{"compound": "amorphous Si3N4 with 4.3 NH2 and 4.3 NH per nm²", "system": "tetrakis(dimethylamido)hafnium adsorbed on a full inhibitor layer of pinacolborane (bound by HBpin + H* → BC6H12O2* + H2; 1.7 per nm²), 1.16 nm² cell", "method": "transition-state theory on optB88-vdW//r2SCAN+rVV10", "remark": "not checked against measurements; one patch of a glass that a learned potential made; the slab has a lower form; with estimated vibrations", "Arrhenius activation energy of molecular desorption (250 °C) [eV]": 1.07, "log10 of the rate constant of molecular desorption in s⁻¹ (150 °C)": 6.4, "log10 of the rate constant of molecular desorption in s⁻¹ (250 °C)": 8.8, "log10 of the rate constant of molecular desorption in s⁻¹ (350 °C)": 10.5}
{"compound": "pristine TiN(100)", "system": "reaction Ru(EtCp)2 → C14H17Ru* + H* (by C-H scission, on the surface's metal atoms; Ru(EtCp)2 = bis(ethylcyclopentadienyl)ruthenium) at a full inhibitor layer of methanesulfonic acid (bound by MeSO3H → CH3SO3* + ½ H2; 5.6 per nm²), 1.78 nm² cell", "method": "r2SCAN+rVV10", "remark": "not checked against measurements; a surface atom is drawn up, over an unknown barrier; from a constrained structure, not a true saddle; its electronic state is in doubt", "transition-state energy (relative to the separated reactants) [eV]": 6.08, "activation barrier (from the adsorbed state) [eV]": 6.75, "shift of the transition-state energy by the inhibitor (inhibited less uninhibited surface, each at its best site) [eV]": 5.75}